hydroxylated monoclinic HfO2(-111), with 2.3 terminal OH, 2.3 bridging OH and 2.3 H2O per nm², recoil ejection of OH from the surface, kick along the outward normal to the group OH as a whole, which has 1 O-Hf bond to the surface and whose O lies 0.56 Å below the highest atom, 1.31 nm² cell at 0 K, one trajectory after a recoil of 8.088 eV / r²SCAN molecular dynamics (remark: the fragment may still share charge with the slab where its flight was stopped) / local moment μ(OH) (within atomic spheres, t = 50.29 fs): 0.00 Bohr magnetons / local moment μ(OH) (within atomic spheres, t = 59.24 fs): 0.00 Bohr magnetons / local moment μ(OH) (within atomic spheres, t = 70.11 fs): 0.26 Bohr magnetons / local moment μ(OH) (within atomic spheres, t = 81.09 fs): 0.30 Bohr magnetons